First-principles data

Calculations on the (010) facet of Ge2N2O (Cmc21, orthorhombic) (11.7-Å-thick slab) with PBE+D3(BJ) yield an E_vac − E_VBM of 6.62 eV.
Experimentally, bulk F2Pb (CaF2 type, Fm-3m) has a band gap of 5.0 eV (approximate). With LDA, we obtain for the (010) facet of α-F2Pb (9.6-Å-thick slab) a theoretical minimum vertical band gap of 4.206 eV.
Experimentally, AlAs (F-43m) has an ionisation energy of 6 eV. With PBE+SOC, we obtain for the (10-10) facet of wurtzite AlAs (P63mc, hexagonal) (10.4-Å-thick slab) an E_vac − E_VBM of 5.30 eV.
Experiment gives bulk NSc (rock-salt, Fm-3m) a smallest direct gap of 2.1 eV. With r²SCAN, we obtain for the (001) facet of B1 NSc (8.9-Å-thick slab) a theoretical minimum vertical band gap of 0.394 eV.
When GaN (P63mc) is measured, the electron affinity is 4.1 eV. Calculations on the (110) surface of zinc-blende GaN (F-43m) (9.5 Å film) with PBE yield an E_vac − E_CBM of 3.95 eV.
With PBE, we obtain for a neutral Mo-on-W antisite in WMoN2 (P63/mmc) (32-atom cell) a density of states N(E) averaged over approximately E_F ± 0.4 eV of 0.423 states/eV per atom.
Calculations on the (11-20) facet of ordered In0.25Ga0.25Al0.5N (P3m1, trigonal) (6.5-Å-thick slab) with PBE yield an E_vac − E_VBM of 5.57 eV.
With PBEsol, we obtain for the (11-20) facet of ordered Ga0.5Al0.5Sb (R3m, rhombohedral) (8.7-Å-thick slab) an E_vac − E_VBM of 4.72 eV.